trigonal Ga2AlP3 in P3m1, No. 156, neutral P vacancy (V_{P}) (next to 3 Al and 1 Ga), periodic cell with 24 atoms
functional: HSE06
remark: doubtful
total magnetization of the cell: 0.500 Bohr magnetons
max. atomic spin moment ms: 0.038 Bohr magnetons

monoclinic ordered GeS0.5Se0.5 in P2_1/m, No. 11
functional: rev-vdW-DF2
a-axis length: 4.357 Å
lattice parameter b: 3.789 Å
cell length c: 10.75 Å
density: 4.796 g/cc
mean nearest-neighbour (NN) spacing: 2.495 Å
interaxial angle β in the conventional cell: 90.63 degrees

Sn14GeC in F-43m
functional: r²SCAN+rVV10
formation energy per atom: 0.2 eV/atom

cubic Hf3GeO8 in P-43m, No. 215, neutral F interstitial (F_{i}), periodic cell with 24 atoms
functional: PBE
calculated maximum bandgap in the neighbourhood of the Fermi energy: 4.177 eV
calculated HOMO-LUMO gap: 0.000 eV

beta-MgCl2 in P-3m1, sheet, 3 layers
functional: rev-vdW-DF2
electron effective mass: 0.36 mₑ

(11-20)-oriented rhombohedral In4NPAs2 surface in R3m, No. 160, 10.2 Å thick layer
functional: PBEsol
conduction band minimum below the vacuum level: 4.6 eV

tetragonal ordered AgAl0.5Ga0.5Te2 in I-4, No. 82
functional: PBEsol
formation energy per atom: -0.3 eV/atom

(11-20)-oriented hexagonal NiPt surface in P-6m2, No. 187, 5.4 Å thick layer
functional: vdW-DF-cx
remark: doubtful: it includes the strain energy of another functional's geometry
γ_surf: 2.7 J m-2

(11-20)-oriented hexagonal ordered Ta0.5Nb0.5N surface in P-6m2, No. 187, 5.8 Å thick layer
functional: PET-OMat-S (machine-learned potential)
γ_surf: 2.6 J m-2

(11-20)-oriented rhombohedral ordered Cd0.5Zn0.5Te surface in R3m, No. 160, 6.8 Å thick layer
functional: PBE
mean nearest-neighbour (NN) spacing: 2.679 Å
extent of the slab's atomic coordinates along the surface normal: 5.032 Å
shortest nearest-neighbor distance: 2.613 Å

monoclinic ordered In0.5Ga0.25Sc0.125Al0.125N in C2, No. 5
functional: HSEsol
remark: doubtful: it includes the strain energy of another functional's geometry
excess enthalpy over a mechanical mixture of I-4 In2GaAlN4 and I-4 In2GaScN4: 10.34 meV atom⁻¹

rhombohedral ordered Mg0.2Zn0.8S0.8Se0.2 in R3m, No. 160, neutral Zn vacancy (V_{Zn}) (site 3 of 4), periodic cell with 30 atoms
functional: r²SCAN+D4
remark: doubtful: the moment doesn't fit the electron count, so bands are partly filled on this k-mesh
total magnetization of the cell: 1.75 Bohr magnetons
max. atomic spin moment ms: 0.230 Bohr magnetons

(100)-oriented monoclinic SiGeN2O surface in P2_1, No. 4, 4.8 Å thick layer
functional: LDA
mean nearest-neighbour (NN) spacing: 1.644 Å
extent of the slab's atomic coordinates along the surface normal: 3.222 Å
shortest nearest-neighbor distance: 1.589 Å

hexagonal Sc3CuS3TeSe in P-6, No. 174
functional: PBE
static k value: 10

trigonal HfZr2N3 in P-3m1, No. 164, Nb substituting for Zr (Nb_{Zr}) (site 2 of 3), 25% Nb doping
functional: BLYP
electronic DOS in a window of about ±0.4 eV centered on the Fermi energy: 0.337 states/eV per atom

hexagonal Hf5Ga3 in P6_3/mcm, No. 193, neutral native Ga interstitial (Ga_{i}), 32-atom supercell, Ga-rich conditions
functional: PBE
remark: doubtful: it includes the strain energy of another functional's geometry
formation energy E_f: 0.7 eV